{"compound": "Ga2Cu2SSe3", "space_group": "P3m1, No. 156", "method": "LDA", "remark": "doubtful", "DOS at the Fermi level [states/eV per atom]": 0.505}
{"compound": "NaScBi2As2", "space_group": "Pmm2", "method": "AM05", "remark": "doubtful", "DOS at the Fermi level [states/eV per atom]": 0.410}
{"compound": "NbMnCoIn", "space_group": "F-43m", "method": "r2SCAN", "DOS at the Fermi level [states/eV per atom]": 0.063}
{"compound": "NbTiO4", "space_group": "I-4m2, No. 119", "system": "pressure: 2.5 GPa", "method": "PBEsol", "DOS at the Fermi level [states/eV per atom]": 0.600, "spin polarization around the Fermi energy [%]": 49.41, "largest local spin magnetic moment μ_spin [μ_B]": 0.342}